Computed values

gaseous CF3Br, name: bromotrifluoromethane | ωB97M-V//ωB97X-D3(BJ) | ionisation energy (vertical): 11.71 eV
gaseous AlMe(OH)2, name: dihydroxo(methyl)aluminium | ωB97M-V//ωB97X-D3(BJ) (remark: not checked against measurements) | ionisation energy (vertical): 10.96 eV | adiabatic ionization potential: 9.75 eV